{"formula": "rhombohedral GeSb₂Se₄", "sg": "No. 166", "case": "(112̄0) facet, 5.7 Å thick film", "xc": "r2SCAN", "remark": "doubtful: the cell's symmetry or starting geometry may have kept it from a lower structure", "density of states within about 0.2 eV of the Fermi level [states/eV per atom]": 0.447}
{"formula": "monoclinic W₃Mo₄", "sg": "No. 12", "case": "(1 1 0) facet, 12.9 Å thick film", "xc": "PBEsol", "density of states within about 0.2 eV of the Fermi level [states/eV per atom]": 0.727}
{"formula": "ZnAg3", "sg": "P63/mmc", "case": "(0001) surface, 4.6 Å film", "xc": "LDA", "remark": "doubtful", "density of states within about 0.2 eV of the Fermi level [states/eV per atom]": 0.401}
{"formula": "hcp Lu", "case": "(0001) facet, 13.4 Å thick film", "xc": "PBE", "remark": "doubtful: the cell isn't fully relaxed", "density of states within about 0.2 eV of the Fermi level [states/eV per atom]": 2.309}
{"formula": "CaF2-type CoSi₂", "case": "(1 1 0) facet, 5.6 Å thick film", "xc": "rev-vdW-DF2", "density of states within about 0.2 eV of the Fermi level [states/eV per atom]": 0.475}
{"formula": "AuAg3", "sg": "Pmmn", "case": "(001) surface, 14.9 Å film", "xc": "PBEsol", "remark": "doubtful: the k-mesh, or the interpolation on it, may be too coarse", "density of states within about 0.2 eV of the Fermi level [states/eV per atom]": 0.276}
{"formula": "Ga2InAsSb2", "sg": "P3m1", "xc": "revPBE+D3", "density of states within about 0.2 eV of the Fermi level [states/eV per atom]": 0.068}
{"formula": "monoclinic ordered W₀.₅Mo₀.₅Si₂", "sg": "No. 12", "case": "(1 1 0) facet, 8.9 Å thick film", "xc": "AM05", "density of states within about 0.2 eV of the Fermi level [states/eV per atom]": 0.455}
{"formula": "orthorhombic YNiSi₃", "sg": "No. 65", "case": "(1 0 0) facet, 7.8 Å thick film", "xc": "PBE", "density of states within about 0.2 eV of the Fermi level [states/eV per atom]": 0.457}
{"formula": "orthorhombic ZrPtSi₂", "sg": "No. 31", "xc": "PBE", "density of states within about 0.2 eV of the Fermi level [states/eV per atom]": 0.285}
{"formula": "Fe2SSe", "sg": "P4mm", "case": "sheet, 3 layers", "xc": "rev-vdW-DF2", "remark": "doubtful", "density of states within about 0.2 eV of the Fermi level [states/eV per atom]": 0.627}
{"formula": "NiSi2", "sg": "Fm-3m", "case": "(111) surface, 15.6 Å film", "xc": "PBE", "density of states within about 0.2 eV of the Fermi level [states/eV per atom]": 0.318}
{"formula": "rhombohedral CoNiSi₄", "sg": "No. 166", "case": "(112̄0) facet, 7.5 Å thick film", "xc": "LDA", "density of states within about 0.2 eV of the Fermi level [states/eV per atom]": 0.383}
{"formula": "Bi", "case": "film with its surfaces parallel to the (112̄0) planes, slab thickness of about 9 Å", "xc": "PBEsol", "remark": "doubtful", "density of states within about 0.2 eV of the Fermi level [states/eV per atom]": 0.283}
{"formula": "monoclinic ordered TaMoAs₀.₅P₁.₅", "sg": "No. 8", "case": "(0 1 0) facet, 8.3 Å thick film", "xc": "PBEsol", "density of states within about 0.2 eV of the Fermi level [states/eV per atom]": 0.599}
{"formula": "orthorhombic V₂HfTa₂C₅", "sg": "No. 44", "case": "(0 1 0) facet, 6.6 Å thick film", "xc": "PBEsol", "density of states within about 0.2 eV of the Fermi level [states/eV per atom]": 0.418}
{"formula": "Au2In3Sn", "sg": "R-3m", "case": "(10-11) surface, 8.0 Å film", "xc": "r2SCAN", "remark": "doubtful", "density of states within about 0.2 eV of the Fermi level [states/eV per atom]": 0.371}
{"formula": "PdNiGeSi", "case": "film with its surfaces parallel to the (010) planes, film thickness ~12 Å, plane indexed on the ordered lattice", "xc": "r2SCAN", "density of states within about 0.2 eV of the Fermi level [states/eV per atom]": 0.519}
{"formula": "trigonal HfNbN₂", "sg": "No. 164", "case": "(112̄0) facet, 6.0 Å thick film", "xc": "PBE", "density of states within about 0.2 eV of the Fermi level [states/eV per atom]": 0.630}
{"formula": "tetragonal Ga₃N₂As", "sg": "No. 119", "xc": "PBE", "density of states within about 0.2 eV of the Fermi level [states/eV per atom]": 0.095}
{"formula": "cubic YB₁₂", "sg": "No. 225", "case": "(0 0 1) facet, 3.7 Å thick film", "xc": "r2SCAN", "density of states within about 0.2 eV of the Fermi level [states/eV per atom]": 0.330}
{"formula": "ThCr2Si2-type LaPd₂As₂", "case": "(1 0 0) facet, 10.6 Å thick film", "xc": "r2SCAN+SOC", "density of states within about 0.2 eV of the Fermi level [states/eV per atom]": 0.366}
{"formula": "orthorhombic PtCuAl₄", "sg": "No. 67", "case": "(1 1 0) facet, 4.5 Å thick film", "xc": "r2SCAN", "density of states within about 0.2 eV of the Fermi level [states/eV per atom]": 0.336}
{"formula": "tetragonal WTiO₄", "sg": "No. 119", "xc": "WC", "density of states within about 0.2 eV of the Fermi level [states/eV per atom]": 0.300}